First-principles data

supported 2-atom Rh cluster on hydroxylated m-HfO$_2$($\bar{1}$11) bearing 2.3 terminal and 2.3 bridging OH groups per square nanometre, lowest-energy structure found, unreacted with the surface
functional: DFT (PBEsol)
remark: the same calculation in r2SCAN+rVV10 missed its lab check; rests on an intact structure that is metastable against reacting with the surface
energy per atom relative to the bulk metal: 2.98 eV
E$_b$ = (E$_{slab}$ + n E$_{atom}$ − E$_{cluster}$/slab)/n: 3.69 eV

Co5 adsorbed on NH$_2$-terminated α-cristobalite SiO$_2$(101) with 4.9 groups per nm², lowest-energy structure found, unreacted with the surface
functional: r2SCAN+rVV10
remark: this method missed its lab check; may include a change of the surface itself; the surface is metastable, as it has a lower form; the reference is hcp Co, though this method puts fcc lower
energy per atom relative to the bulk metal: 2.33 eV

a 3-atom Pd cluster on monolayer 1T-SnS2, lowest form found, unreacted with the surface
functional: r2SCAN+rVV10
remark: this method missed its lab check; rests on an intact structure that is metastable against reacting with the surface; this method wrongly makes the bulk metal magnetic
energy per atom relative to the bulk metal: 1.15 eV

supported Zn_6 cluster on bare InP(110), lowest-energy structure found, unreacted with the surface
functional: rev-vdW-DF2
remark: the same calculation in r2SCAN+rVV10 missed its lab check; the flat form isn't level
energy per atom relative to the bulk metal: 0.35 eV
E$_b$ = (E$_{slab}$ + n E$_{atom}$ − E$_{cluster}$/slab)/n: 0.75 eV
ΔE of fission into supported clusters of size 3 and 3: -0.21 eV

supported W_4 cluster on bare IrO$_2$(110), lowest-energy structure found, unreacted with the surface
functional: RPBE
remark: the same calculation in r2SCAN+rVV10 missed its lab check; may include a change of the surface itself; a larger cell may hold a lower, longer shape; rests on an intact structure that is metastable against reacting with the surface; the thin slab distorts
energy per atom relative to the bulk metal: 1.26 eV
E$_b$ = (E$_{slab}$ + n E$_{atom}$ − E$_{cluster}$/slab)/n: 6.39 eV
ΔE of fission into supported clusters of size 2 and 2: -0.02 eV